Relaxed structures from a DFT study of Y on Ga's site at the threading screw (c-type) dislocation in GaN (P63mc)

They can include metastable forms and reference structures, such as a clean host or a free molecule. Learned potentials proposed many of the starting structures, and made any amorphous part.

The defect in the dipole's cell (Ga335N336Y), relaxed in r2SCAN:
672
Lattice="17.5781 -19.2567 2.5678 20.6375 19.2567 -2.5087 0 0 10.3674" pbc="T T T"
N 16.956 10.541 -1.309
N 23.306 10.572 -1.319
N 15.366 13.309 -1.318
N 24.895 13.332 -1.297
N 20.133 10.554 -1.236
N 18.542 13.312 -1.149
N 21.719 13.327 -1.148
N 23.295 16.093 -0.978
Ga 13.748 8.694 -0.89
Ga 26.516 8.732 -0.932
N 20.117 16.083 -0.911
Ga 15.34 11.453 -0.753
Ga 15.344 5.947 -0.653
Ga 24.903 6.006 -0.748
Ga 16.937 8.703 -0.669
Ga 23.32 8.735 -0.696
Ga 24.924 11.477 -0.749
Ga 21.729 5.975 -0.55
Ga 20.132 8.715 -0.604
Ga 18.534 11.456 -0.593
Ga 21.728 11.472 -0.596
Ga 18.539 5.962 -0.52
Ga 16.936 14.201 -0.509
Ga 23.323 14.221 -0.503
Ga 20.128 14.211 -0.43
Ga 16.955 3.21 -0.338
Ga 20.145 3.222 -0.311
N 4.255 3.24 -0.241
Ga 18.523 16.955 -0.184
Ga 21.71 16.963 -0.2
Ga 12.203 0.46 0.017
Ga 15.39 0.465 -0.018
Ga 18.576 0.468 -0.017
Ga 21.759 0.481 -0.029
N 32.834 3.242 0.022
N 7.5 3.228 0.067
N 9.27 0.386 0.235
Ga 2.639 2.287 0.245
Ga 23.392 -2.258 0.361
Ga 5.833 2.284 0.361
Ga 34.471 2.282 0.41
N 31.23 5.966 0.435
Ga 13.829 -2.285 0.472
N 29.598 3.183 0.536
N 9.054 5.947 0.515
N 28.28 -3.192 0.598
Ga 26.594 -2.231 0.613
Ga 31.3 2.272 0.715
N 10.619 8.701 0.72
N 29.653 8.731 0.697
Ga 24.98 -5.014 0.802
N 8.952 -3.145 0.769
N 10.744 3.212 0.814
Ga 32.877 5.033 0.835
N 28.052 5.964 0.848
N 29.79 -5.961 0.882
N 7.431 -5.923 0.905
Ga 12.245 -5.024 0.896
Ga 10.638 -2.245 0.931
Ga 9.055 2.382 0.878
Ga 7.395 5.028 0.883
N 12.222 5.943 0.984
N 26.479 8.735 1.023
Ga 10.651 -7.771 1.121
Ga 26.563 -7.791 1.11
N 13.79 8.698 1.065
N 26.455 3.18 1.159
Ga 29.696 5.016 1.233
N 24.885 5.966 1.203
Ga 8.984 7.773 1.168
N 15.377 11.456 1.202
N 24.895 11.498 1.207
Ga 28.139 -5.022 1.251
N 5.817 -3.163 1.315
N 31.348 -3.157 1.322
N 15.37 5.921 1.304
N 16.956 8.694 1.286
N 20.132 8.707 1.349
N 23.303 8.728 1.257
Ga 9.065 -4.985 1.351
N 13.802 3.136 1.438
Ga 10.584 5.02 1.402
N 18.546 5.936 1.434
N 21.722 5.948 1.404
N 18.547 11.46 1.359
N 21.718 11.482 1.357
N 16.969 14.211 1.443
Ga 7.477 -7.771 1.474
Ga 29.735 -7.799 1.498
N 23.325 3.176 1.537
Ga 28.108 7.799 1.49
N 20.132 14.233 1.523
N 23.307 14.252 1.452
N 34.518 -3.177 1.6
Ga 28.104 2.248 1.561
N 16.972 3.165 1.618
N 20.15 3.178 1.645
Ga 12.162 7.782 1.558
N 7.169 -0.371 1.665
Ga 26.516 5.047 1.711
Ga 13.752 10.531 1.689
Ga 26.521 10.565 1.687
Ga 5.878 -5.032 1.777
Ga 31.319 -5.046 1.779
Ga 29.71 -2.299 1.835
N 4.172 -0.392 1.816
N 29.541 -0.338 1.839
Ga 24.923 7.813 1.798
N 18.545 16.987 1.77
N 21.716 16.999 1.754
Ga 7.4 -2.253 1.887
N 1.033 -0.412 1.878
N 15.416 0.393 1.938
N 18.589 0.415 1.939
N 21.769 0.418 1.928
N 24.963 0.379 1.874
Ga 13.752 5.024 1.874
Ga 15.345 7.78 1.855
Ga 16.942 10.531 1.921
Ga 23.331 10.561 1.911
Ga 15.35 13.27 1.908
Ga 24.93 13.317 1.93
N 32.879 -0.407 2.031
N 36.079 -0.417 1.969
N 12.256 0.291 1.972
Ga 23.335 5.054 2.018
Ga 18.54 7.791 1.995
Ga 21.735 7.802 1.975
Ga 20.139 10.542 1.994
N 28.236 0.308 2.067
Ga 12.231 2.218 2.054
Ga 16.949 5.039 2.091
Ga 20.143 5.049 2.134
Ga 18.544 13.276 2.079
Ga 21.734 13.3 2.08
Ga 4.254 -2.281 2.195
N 20.206 -2.331 2.243
N 2.623 2.35 2.201
Ga 24.941 2.298 2.164
Ga 23.328 16.055 2.249
N 15.412 -16.024 2.323
N 18.619 -16.023 2.265
N 17.017 -2.339 2.265
N 23.402 -2.338 2.32
Ga 32.914 -2.316 2.284
Ga 8.81 0.342 2.312
Ga 15.382 2.285 2.31
Ga 21.751 2.306 2.344
N 5.809 2.379 2.311
Ga 20.135 16.037 2.317
N 13.839 -2.362 2.424
Ga 18.564 2.297 2.374
N 34.439 2.341 2.37
N 17.007 -13.288 2.507
N 20.216 -13.286 2.518
N 18.613 -5.074 2.476
N 21.809 -5.071 2.532
N 13.8 -13.282 2.648
N 18.611 -10.55 2.607
N 17.012 -7.814 2.624
N 20.213 -7.811 2.617
N 15.42 -5.081 2.574
N 26.612 -2.426 2.603
Ga 2.611 0.461 2.605
Ga 5.724 0.472 2.591
N 23.428 -13.292 2.701
N 15.407 -10.551 2.677
N 21.816 -10.551 2.692
Ga 13.849 -0.461 2.745
Ga 17.008 -0.455 2.685
Ga 26.464 -0.548 2.701
Ga 20.181 -0.448 2.675
Ga 23.355 -0.439 2.682
Ga 34.499 0.449 2.747
Ga 37.668 0.453 2.698
N 31.203 2.359 2.694
Ga 17.025 -16.972 2.823
N 13.813 -7.816 2.783
N 23.411 -7.812 2.767
N 12.233 -5.091 2.848
N 25 -5.08 2.757
N 8.968 2.269 2.834
N 7.423 5.057 2.837
N 32.844 5.066 2.793
N 25.017 -10.555 2.932
N 12.201 -10.537 2.89
N 10.682 -2.421 2.891
Ga 31.288 0.456 2.852
Ga 18.614 -3.204 2.965
Ga 21.794 -3.195 3
Ga 4.206 3.21 2.986
Ga 15.421 -14.223 3.131
Ga 18.61 -14.222 3.069
N 10.609 -7.771 3.079
N 26.603 -7.804 3.065
Ga 15.445 -3.212 3.056
Ga 10.723 -0.536 3.104
N 9.029 7.761 3.126
Ga 21.796 -14.222 3.157
Ga 17.016 -11.472 3.236
Ga 20.201 -11.469 3.246
Ga 17.027 -5.963 3.196
Ga 20.204 -5.956 3.179
N 28.207 -5.063 3.204
Ga 24.964 -3.204 3.19
Ga 32.862 3.188 3.244
N 29.65 5.084 3.192
Ga 15.43 -8.721 3.333
Ga 18.612 -8.715 3.255
Ga 21.792 -8.714 3.33
Ga 23.378 -5.958 3.32
N 9.01 -4.991 3.312
Ga 7.38 3.176 3.279
Ga 13.829 -11.467 3.376
Ga 23.384 -11.472 3.414
N 7.431 -7.753 3.432
Ga 13.853 -5.976 3.372
Ga 12.304 -3.242 3.355
N 10.627 4.968 3.363
N 28.066 7.813 3.446
N 29.782 -7.799 3.455
N 27.91 2.548 3.495
N 12.202 7.748 3.516
Ga 10.646 -11.468 3.648
Ga 12.238 -8.706 3.553
Ga 24.971 -8.719 3.557
Ga 26.551 -5.963 3.642
N 13.786 10.521 3.644
N 26.486 10.573 3.643
Ga 10.655 -5.936 3.712
N 5.844 -4.98 3.736
N 31.384 -5.048 3.735
N 26.425 5.112 3.66
Ga 8.979 5.919 3.74
Ga 31.295 5.964 3.662
Ga 28.176 -3.254 3.82
N 29.86 -2.297 3.781
N 7.432 -2.172 3.846
Ga 29.659 3.258 3.761
N 13.795 4.983 3.832
N 15.373 7.761 3.81
N 24.88 7.83 3.751
Ga 9.061 -8.697 3.874
Ga 28.146 -8.722 3.906
N 18.545 7.781 3.949
N 21.718 7.796 3.928
Ga 10.569 8.688 3.948
Ga 29.701 8.724 3.924
N 16.956 10.537 3.875
N 20.136 10.549 3.947
N 23.306 10.573 3.865
N 15.363 13.301 3.865
N 24.897 13.332 3.886
Ga 9.082 -3.167 3.974
N 12.243 2.175 3.999
Ga 10.566 3.133 4.005
N 16.963 5.01 4.045
N 23.293 5.039 3.973
N 18.55 13.297 4.033
N 21.721 13.325 4.035
Ga 29.738 -5.978 4.113
Ga 7.479 -5.932 4.132
Ga 28.081 0.766 4.111
N 24.859 2.274 4.113
N 20.131 5.025 4.087
Ga 28.099 5.982 4.073
N 32.977 -2.307 4.229
N 4.258 -2.234 4.151
Ga 12.153 5.925 4.212
N 23.299 16.092 4.206
N 15.383 2.244 4.263
N 18.555 2.261 4.328
N 21.718 2.269 4.297
Ga 13.747 8.689 4.294
Ga 26.516 8.734 4.251
N 20.126 16.076 4.272
Ga 26.44 3.335 4.422
Ga 24.895 6.017 4.437
Ga 15.338 11.446 4.432
Ga 24.924 11.478 4.435
Ga 31.341 -3.267 4.543
Ga 5.901 -3.178 4.539
N 5.857 0.535 4.523
Ga 15.343 5.945 4.531
Ga 16.937 8.701 4.515
Ga 23.318 8.738 4.488
N 16.981 -0.493 4.639
N 20.165 -0.486 4.629
N 23.338 -0.48 4.634
N 2.658 0.501 4.556
N 37.698 0.492 4.649
Ga 21.727 5.975 4.633
Ga 20.133 8.713 4.58
Ga 18.538 11.447 4.592
Ga 21.728 11.471 4.588
N 13.78 -0.51 4.701
N 26.522 -0.415 4.654
N 34.553 0.498 4.683
Ga 13.744 3.196 4.66
Ga 18.538 5.962 4.664
Ga 16.945 14.171 4.681
Ga 23.324 14.22 4.681
N 17.007 -16.919 4.78
Ga 34.537 -3.257 4.824
Ga 29.752 -0.556 4.809
N 31.418 0.434 4.849
Ga 16.953 3.21 4.845
Ga 23.321 3.237 4.762
Ga 20.13 14.206 4.753
N 18.602 -3.229 4.92
Ga 7.514 -0.404 4.904
N 4.256 3.241 4.944
Ga 20.142 3.222 4.873
N 18.606 -14.177 5.023
N 15.396 -3.233 5.012
N 21.807 -3.224 4.957
Ga 4.269 -0.451 5.049
Ga 18.533 16.948 4.996
Ga 21.714 16.962 4.983
N 15.406 -14.183 5.086
N 21.803 -14.169 5.11
N 17.007 -5.969 5.15
N 20.213 -5.966 5.133
N 25.019 -3.215 5.149
Ga 1.076 -0.463 5.106
N 10.471 -0.407 5.086
Ga 24.936 0.508 5.084
N 17.007 -11.444 5.19
N 20.209 -11.44 5.199
N 18.611 -8.706 5.208
Ga 33.015 -0.539 5.172
Ga 36.123 -0.475 5.201
Ga 12.203 0.46 5.201
Ga 15.389 0.464 5.166
Ga 18.573 0.468 5.167
Ga 21.753 0.48 5.154
N 32.839 3.228 5.202
N 13.805 -11.446 5.331
N 15.406 -8.707 5.287
N 21.814 -8.708 5.284
N 13.799 -5.962 5.328
N 23.417 -5.967 5.277
N 12.17 -3.206 5.318
N 7.501 3.23 5.251
N 23.409 -11.455 5.368
N 9.271 0.387 5.419
Ga 2.64 2.288 5.429
Ga 18.605 -16.051 5.494
N 12.203 -8.696 5.509
N 25.007 -8.733 5.513
Ga 17.01 -2.285 5.494
Ga 20.196 -2.279 5.471
Ga 23.382 -2.258 5.547
Ga 5.834 2.285 5.545
Ga 15.415 -16.06 5.552
N 10.614 -11.446 5.605
N 26.593 -6.002 5.599
Ga 34.475 2.264 5.605
N 31.231 5.961 5.622
Ga 17.012 -13.304 5.737
Ga 20.195 -13.298 5.748
N 10.593 -5.932 5.671
Ga 18.61 -5.036 5.707
N 28.178 -3.319 5.744
Ga 13.828 -2.285 5.656
N 29.592 3.187 5.714
N 9.055 5.951 5.699
Ga 18.607 -10.546 5.838
N 9.021 -8.692 5.83
Ga 20.203 -7.789 5.848
Ga 15.428 -5.039 5.804
Ga 21.795 -5.029 5.761
Ga 26.576 -2.244 5.793
Ga 13.828 -13.306 5.875
Ga 23.377 -13.307 5.928
Ga 15.423 -10.55 5.907
Ga 21.792 -10.546 5.921
N 28.192 -8.739 5.863
Ga 17.018 -7.793 5.855
Ga 31.292 2.286 5.871
N 10.621 8.709 5.905
N 29.654 8.73 5.881
Ga 13.834 -7.79 6.013
Ga 23.386 -7.791 5.996
Ga 24.973 -5.022 5.984
N 8.952 -3.145 5.953
N 10.745 3.214 5.998
Ga 32.877 5.027 6.028
N 28.054 5.963 6.03
Ga 12.241 -10.539 6.117
N 29.777 -5.978 6.071
N 7.431 -5.922 6.089
Ga 12.245 -5.023 6.08
Ga 10.638 -2.244 6.115
Ga 9.056 2.384 6.062
Ga 7.396 5.03 6.067
Ga 24.973 -10.566 6.161
N 12.222 5.946 6.168
N 13.79 8.704 6.25
N 26.479 8.735 6.207
Ga 10.651 -7.769 6.305
Ga 26.55 -7.813 6.297
Ga 28.102 -5.086 6.449
N 26.455 3.182 6.354
Ga 29.695 5.014 6.426
N 24.886 5.967 6.389
Ga 8.986 7.778 6.352
N 23.302 8.729 6.441
N 15.375 11.468 6.387
N 24.895 11.499 6.391
Ga 9.065 -4.985 6.534
N 5.819 -3.163 6.499
N 31.316 -3.173 6.497
N 15.37 5.923 6.488
N 16.955 8.699 6.47
N 20.13 8.71 6.533
N 18.544 11.467 6.545
N 21.717 11.484 6.542
N 13.802 3.138 6.621
Ga 10.584 5.022 6.586
N 18.545 5.938 6.618
N 21.72 5.951 6.588
N 16.964 14.228 6.635
N 23.306 14.252 6.636
Ga 7.477 -7.769 6.658
Ga 29.733 -7.813 6.682
N 29.275 -0.6 6.662
Ga 28.1 2.216 6.729
N 23.317 3.184 6.719
Ga 12.162 7.785 6.743
Ga 28.109 7.799 6.673
N 20.131 14.235 6.707
N 34.547 -3.227 6.779
N 7.171 -0.37 6.849
N 16.97 3.166 6.802
N 20.147 3.18 6.828
Ga 29.576 -2.44 6.902
Ga 26.519 5.05 6.898
Ga 13.752 10.539 6.874
Ga 26.521 10.565 6.871
N 21.714 16.999 6.938
Ga 31.312 -5.059 6.968
Ga 5.879 -5.031 6.961
N 4.177 -0.392 6.999
N 24.919 0.397 7.048
Ga 15.344 7.783 7.039
Ga 24.923 7.814 6.983
N 18.544 16.989 6.952
Ga 7.401 -2.253 7.071
N 33.05 -0.508 7.09
N 1.047 -0.414 7.06
N 15.415 0.394 7.122
N 18.585 0.416 7.123
N 21.758 0.421 7.112
Ga 13.752 5.026 7.058
Ga 16.939 10.537 7.105
Ga 23.33 10.562 7.095
Ga 15.344 13.287 7.095
Ga 24.929 13.317 7.114
N 36.117 -0.424 7.155
N 12.255 0.291 7.156
N 28.236 0.264 7.213
Ga 12.231 2.219 7.237
Ga 23.332 5.058 7.203
Ga 18.539 7.794 7.179
Ga 21.734 7.805 7.159
Ga 20.136 10.546 7.178
Ga 24.93 2.307 7.347
Ga 16.948 5.041 7.275
Ga 20.141 5.052 7.318
Ga 18.539 13.286 7.265
Ga 21.732 13.302 7.264
N 18.619 -16.023 7.449
Ga 32.96 -2.363 7.446
Ga 4.256 -2.281 7.379
N 17.017 -2.339 7.449
N 20.206 -2.331 7.427
N 2.626 2.351 7.385
Ga 23.326 16.055 7.433
N 15.409 -16.028 7.51
N 23.403 -2.332 7.508
Ga 8.812 0.343 7.496
Ga 15.382 2.286 7.494
Ga 21.747 2.308 7.528
N 5.811 2.38 7.495
Ga 20.131 16.039 7.5
N 13.839 -2.362 7.608
Ga 18.563 2.298 7.558
N 34.44 2.319 7.563
N 17.007 -13.289 7.691
N 20.217 -13.285 7.702
N 18.614 -5.074 7.66
N 21.812 -5.069 7.716
N 13.797 -13.288 7.831
N 18.611 -10.55 7.791
N 17.012 -7.815 7.808
N 20.214 -7.81 7.802
N 15.42 -5.082 7.758
N 26.619 -2.386 7.774
Ga 26.43 -0.513 7.845
Ga 2.618 0.461 7.789
Ga 5.727 0.473 7.775
N 31.192 2.367 7.85
N 23.43 -13.288 7.886
N 15.406 -10.553 7.861
N 21.818 -10.548 7.876
N 25.008 -5.066 7.94
Ga 13.849 -0.461 7.929
Ga 17.006 -0.455 7.869
Ga 20.176 -0.447 7.859
Ga 23.34 -0.434 7.87
Y 31.062 0.135 7.884
Ga 34.516 0.416 7.925
Ga 37.685 0.452 7.882
Ga 17.026 -16.973 8.008
N 13.814 -7.817 7.966
N 23.415 -7.806 7.951
N 12.233 -5.092 8.032
N 8.969 2.27 8.018
N 7.425 5.059 8.021
N 32.849 5.06 7.98
N 12.201 -10.538 8.074
N 25.021 -10.547 8.118
Ga 18.615 -3.204 8.149
N 10.682 -2.421 8.075
Ga 15.445 -3.212 8.24
Ga 21.797 -3.194 8.184
Ga 4.207 3.212 8.17
Ga 15.421 -14.226 8.315
Ga 18.611 -14.222 8.253
Ga 21.797 -14.221 8.341
N 10.609 -7.772 8.262
N 26.612 -7.78 8.254
Ga 10.724 -0.536 8.288
N 9.032 7.765 8.31
Ga 17.017 -11.472 8.421
Ga 20.203 -11.468 8.429
Ga 18.613 -8.715 8.439
Ga 17.027 -5.963 8.379
Ga 20.207 -5.955 8.363
N 28.227 -4.996 8.416
Ga 24.985 -3.187 8.369
Ga 32.836 3.164 8.425
N 29.641 5.076 8.383
Ga 15.43 -8.722 8.517
Ga 21.796 -8.711 8.514
Ga 23.386 -5.95 8.503
N 9.01 -4.991 8.495
Ga 12.304 -3.243 8.539
Ga 7.381 3.178 8.463
N 10.628 4.97 8.547
Ga 13.828 -11.47 8.56
Ga 23.387 -11.468 8.598
N 7.431 -7.753 8.616
N 29.785 -7.783 8.639
Ga 13.854 -5.976 8.556
N 28.064 7.81 8.63
Ga 12.238 -8.707 8.737
Ga 24.978 -8.707 8.742
N 27.93 2.466 8.677
N 12.203 7.752 8.7
Ga 10.646 -11.47 8.833
Ga 26.566 -5.929 8.834
N 26.436 5.091 8.846
Ga 31.294 5.954 8.842
N 13.787 10.528 8.829
N 26.485 10.572 8.827
Ga 10.655 -5.936 8.896
N 5.844 -4.98 8.919
N 31.386 -5.01 8.925
N 29.94 -2.134 8.92
Ga 29.673 3.235 8.931
Ga 8.98 5.922 8.923
N 24.883 7.823 8.936
Ga 28.261 -3.153 9.03
N 7.431 -2.172 9.03
N 13.795 4.985 9.015
N 15.373 7.764 8.994
Ga 9.061 -8.697 9.058
Ga 28.15 -8.712 9.09
N 18.545 7.782 9.132
N 21.718 7.796 9.112
Ga 10.571 8.694 9.132
Ga 29.701 8.721 9.107
Ga 9.082 -3.167 9.158
N 12.243 2.176 9.183
Ga 10.567 3.135 9.189
N 16.963 5.011 9.229
N 23.295 5.037 9.156
Ga 29.747 -5.958 9.297
Ga 7.478 -5.932 9.316
N 4.257 -2.234 9.335
Ga 28.112 0.675 9.297
N 24.862 2.271 9.296
N 20.132 5.026 9.271
Ga 28.1 5.979 9.258
N 32.97 -2.245 9.415
N 15.383 2.245 9.447
Ga 12.154 5.928 9.395
N 18.557 2.262 9.512
N 21.722 2.269 9.481
Ga 26.463 3.303 9.591
Ga 5.9 -3.178 9.723
Ga 31.334 -3.207 9.725
N 2.656 0.501 9.741
N 5.856 0.534 9.707
N 16.983 -0.493 9.824
N 20.17 -0.485 9.814
N 23.35 -0.475 9.824
N 26.536 -0.412 9.813
N 37.694 0.493 9.836
Ga 13.745 3.197 9.844
N 13.781 -0.51 9.885
N 34.538 0.491 9.889
Ga 23.327 3.235 9.946
N 17.011 -16.92 9.964
Ga 34.521 -3.225 10.011
N 18.604 -3.229 10.104
N 21.815 -3.223 10.141
Ga 7.513 -0.405 10.088
N 31.442 0.564 10.102
N 18.608 -14.175 10.207
N 15.397 -3.233 10.196
Ga 4.268 -0.451 10.233
N 15.406 -14.187 10.269
N 21.805 -14.167 10.294
N 17.008 -5.969 10.333
N 20.216 -5.965 10.317
N 25.042 -3.205 10.333
Ga 1.073 -0.463 10.291
N 10.47 -0.408 10.27
Ga 29.827 -0.376 10.313
Ga 24.954 0.509 10.27
N 17.008 -11.445 10.374
N 20.211 -11.439 10.382
N 18.612 -8.705 10.392
Ga 32.971 -0.465 10.425
Ga 36.119 -0.475 10.381
N 13.806 -11.448 10.515
N 15.407 -8.707 10.471
N 21.818 -8.705 10.468
N 13.799 -5.962 10.512
N 23.426 -5.961 10.46
N 12.171 -3.206 10.502
N 23.413 -11.45 10.552
Ga 15.412 -16.065 10.733
Ga 18.606 -16.05 10.677
N 12.202 -8.698 10.693
N 25.017 -8.719 10.698
Ga 17.011 -2.285 10.678
Ga 20.2 -2.279 10.654
N 10.614 -11.451 10.789
N 26.621 -5.962 10.787
Ga 17.012 -13.305 10.92
Ga 20.196 -13.297 10.931
N 10.593 -5.933 10.855
Ga 18.612 -5.036 10.89
Ga 21.799 -5.028 10.944
Ga 18.607 -10.546 11.021
N 9.021 -8.694 11.014
N 28.197 -8.73 11.046
Ga 17.019 -7.793 11.038
Ga 20.204 -7.789 11.031
Ga 15.428 -5.039 10.988
Ga 13.828 -13.31 11.059
Ga 23.379 -13.304 11.112
Ga 15.423 -10.55 11.091
Ga 21.793 -10.544 11.105
Ga 13.834 -7.791 11.197
Ga 23.389 -7.787 11.18
Ga 24.978 -10.557 11.344
Ga 12.241 -10.543 11.3
